First-principles data

| Formula | Case | Method | Remark | Vacancy-assisted diffusion activation energy measured from the Ti self-diffusion value (difference of migration barriers, less the binding to the vacancy) [eV] |
|---|---|---|---|---|
| In substituted at the Ti position in non-crystalline Ti42Si8N50 | site average | PBEsol on r²SCAN geometries | not checked against measurements; a learned potential made the glass; some hops differ from the host atom's; other atoms move most in some hops; sites were chosen for an easy hop of the host's atom | -0.95 |